Computed values

Task: estimate the r²SCAN+rVV10 result for a free-standing (001) slab of polar orthorhombic (Pca21) HfO2 with 8 cation layers (polar axis along c, clean surfaces, labeled by the as-cut polarization) (remark: not checked against measurements; the film left that phase as it relaxed, and what it became depends on the search).
Answer: d_7,8 (cation layers numbered from the P+ surface) 2.631 Å

Q: What does r²SCAN+rVV10 give for a free-standing (101) film of 8 cation layers cut from polar orthorhombic (Pca21) Hf0.5Zr0.5O2 (polar axis c, Hf and Zr in alternate planes, with 1 × (Cl⁻ added on the positive face and H⁺ added on the negative face) per 37 Å² cell) (remark: not checked against measurements)?
A: The d_7,8 (cation layers numbered from the P+ surface) is 1.629 Å.

Q: What does r²SCAN+rVV10 give for a free-standing (101) film of 12 cation layers cut from polar orthorhombic (Pca21) ZrO2 (polar axis c, 1×2 cell, with 1 × (O²⁻ added on the positive face and O²⁻ taken off on the negative face) per 74 Å² cell) (remark: not checked against measurements)?
A: The d_7,8 (cation layers numbered from the P+ surface) is 1.824 Å, the d_8,9 (cation layers numbered from the P+ surface) is 1.836 Å, the d_9,10 (cation layers numbered from the P+ surface) is 1.823 Å, the d_10,11 (cation layers numbered from the P+ surface) is 1.898 Å and the d_11,12 (cation layers numbered from the P+ surface) is 1.680 Å.